Computed values

Q: What does HSE06 on r²SCAN geometries give for an O atom (bonded to 1 Ga and 3 Zn; 2.87 Å from the defect) at interstitial H (charge -1; as H on metal; nearest metals Zn at 1.7 Å, Zn at 1.7 Å, Ga at 2.9 Å, Zn at 3.2 Å and Zn at 3.2 Å) in amorphous gallium zinc oxide with an atomic Ga:Zn ratio of 1:5 (remark: such values missed their lab check; a learned potential made the glass; usually not the lowest form at this charge)?
A: The quadrupole coupling C_Q of ¹⁷O is 1.64 MHz.

Q: What does HSE06 on r²SCAN geometries give for an O atom (bonded to 4 In; 3.54 Å from the defect) at an O vacancy (charge 0; the missing O was bonded to 3 In; nearest metals In at 1.8 Å, In at 2.0 Å, In at 2.6 Å, In at 3.5 Å and In at 3.8 Å) in amorphous In2O3 (remark: such values missed their lab check; a learned potential made the glass; the structure isn't a minimum in HSE06)?
A: The quadrupole coupling C_Q of ¹⁷O is 2.75 MHz.

Q: What does HSE06 on r²SCAN geometries give for an O atom (bonded to 2 Ga and 1 Zn at 1.83 to 2.00 Å) in amorphous gallium zinc oxide with an atomic Ga:Zn ratio of 1:1 (defect-free, quenched sample 5) (remark: such values missed their lab check; a learned potential made the glass)?
A: The quadrupole coupling C_Q of ¹⁷O is 5.61 MHz.

Q: What does LAK on r²SCAN geometries give for an O atom (bonded to 4 Zn; 3.27 Å from the defect) at interstitial H (charge -1; as a hydroxyl; nearest metals Zn at 2.4 Å, Zn at 2.5 Å, Zn at 2.7 Å, Zn at 2.8 Å and In at 2.8 Å) in amorphous indium zinc oxide with an atomic In:Zn ratio of 1:5 (remark: such values missed their lab check; a learned potential made the glass; it may ionize in a larger cell; metals trap two of the electrons, and in HSE06 such forms are almost never as stable as charge +1; includes a lasting rearrangement of the glass)?
A: The quadrupole coupling C_Q of ¹⁷O is 2.35 MHz.

Task: estimate the HSE06 on r²SCAN geometries result for an O atom (bonded to 1 In and 2 Ga; 2.79 Å from the defect) at interstitial H (charge -1; as H on metal; nearest metals Ga at 1.7 Å, In at 1.9 Å, Ga at 3.1 Å, Ga at 3.2 Å and In at 3.2 Å) in amorphous indium gallium oxide with an atomic In:Ga ratio of 1:2 (remark: such values missed their lab check; a learned potential made the glass; usually not the lowest form at this charge; includes a lasting rearrangement of the glass).
Answer: quadrupole coupling C_Q of ¹⁷O 5.89 MHz

Q: What does r²SCAN give for an O atom (bonded to 2 In and 1 Ga; to 3 In and 1 Ga without the defect; 2.91 Å from the defect) at an O vacancy holding one H (charge -1; as H on metal; the missing O was bonded to 2 In and 1 Ga; nearest metals Ga at 1.9 Å, In at 2.3 Å, In at 2.5 Å, In at 3.6 Å and Ga at 3.7 Å) in amorphous indium gallium oxide with an atomic In:Ga ratio of 1:1 (remark: such values missed their lab check; a learned potential made the glass; it may ionize in a larger cell; metals trap two of the electrons, and in HSE06 such forms are almost never as stable as charge +1)?
A: The quadrupole coupling C_Q of ¹⁷O is 3.53 MHz and the field-gradient asymmetry η is 0.80.

Task: estimate the r²SCAN result for an O atom (bonded to 3 Ga at 1.79 to 1.95 Å) in amorphous oxide with a metal composition of In:Ga:Zn = 1:4:1 (defect-free, quenched sample 4) (remark: such values missed their lab check; a learned potential made the glass).
Answer: quadrupole coupling C_Q of ¹⁷O 5.17 MHz and field-gradient asymmetry η 0.45

Task: estimate the r²SCAN result for an O atom (bonded to 1 In and 2 Ga; 2.95 Å from the defect) at interstitial H (charge +1; as a hydroxyl; nearest metals Ga at 2.3 Å, In at 2.4 Å, Ga at 2.6 Å, In at 3.0 Å and In at 3.4 Å) in amorphous indium gallium oxide with an atomic In:Ga ratio of 2:1 (remark: such values missed their lab check; a learned potential made the glass).
Answer: quadrupole coupling C_Q of ¹⁷O 5.58 MHz and field-gradient asymmetry η 0.79

Q: What does LAK on r²SCAN geometries give for an O atom (neighbours Ga at 1.86 Å (which has 4 O), Zn at 2.07 Å (4 O), Zn at 2.19 Å (4 O), In at 2.20 Å (5 O); 2.89 Å from the defect) at an O vacancy (charge 0; the missing O was bonded to 1 In, 1 Ga and 2 Zn; nearest metals Zn at 1.8 Å, In at 1.9 Å, Zn at 1.9 Å, Ga at 2.5 Å and Zn at 3.4 Å) in amorphous In-Ga-Zn oxide (In:Ga:Zn = 1:1:2) (remark: such values missed their lab check; a learned potential made the glass)?
A: The quadrupole coupling C_Q of ¹⁷O is -2.64 MHz and the field-gradient asymmetry η is 0.47.

Task: estimate the HSE06 on r²SCAN geometries result for an O atom (bonded to 1 In and 3 Zn at 1.99 to 2.21 Å) in amorphous In-Ga-Zn oxide (In:Ga:Zn = 1:1:4) (defect-free, quenched sample 6) (remark: such values missed their lab check; a learned potential made the glass).
Answer: quadrupole coupling C_Q of ¹⁷O -2.92 MHz

Task: estimate the HSE06 on r²SCAN geometries result for an O atom (bonded to 2 Ga and 1 Zn at 1.85 to 2.07 Å) in amorphous oxide with a metal composition of In:Ga:Zn = 3:2:1 (defect-free, quenched sample 5) (remark: such values missed their lab check; a learned potential made the glass).
Answer: quadrupole coupling C_Q of ¹⁷O 5.91 MHz

Q: What does r²SCAN give for an O atom (bonded to 3 Ga at 1.84 to 1.92 Å) in amorphous gallium zinc oxide with an atomic Ga:Zn ratio of 1:2 (defect-free, quenched sample 7) (remark: such values missed their lab check; a learned potential made the glass)?
A: The quadrupole coupling C_Q of ¹⁷O is 5.73 MHz and the field-gradient asymmetry η is 0.48.